Computed values

We ran r2SCAN on Zr4N3S (space group P63/mmc) and found that its volume-normalized absorption cross section of a small nanosphere in water (400–700 nm) is 28 μm²/μm³ and its volume-normalized absorption cross section of a small nanosphere in water (700–1350 nm) is 3.2 μm²/μm³. We ran HSE06 on SrBeUN3 (space group P21/m) and found that its calculated band gap is 2.7 eV. We ran GW (G₀W₀@r²SCAN) on MoZnTeO6 (space group P21212) and found that its calculated min. direct gap is 4.89 eV, its spectral weight of the quasiparticle peak at the VBM is 0.77, its Z_CBM is 0.78, its calculated band gap with SOC is 4.77 eV and its calculated minimum direct band gap with spin-orbit coupling is 4.86 eV. We ran r2SCAN on TaRh2Au (space group Pmmn) and found that its calculated band gap is 0.0 eV.